formula & space group & theory & density of states within about 0.4 eV of the Fermi energy [states/eV per atom] \\
\hline
triclinic Pt4Pd5Ge4 & P-1 & DFT-LDA & 0.346 \\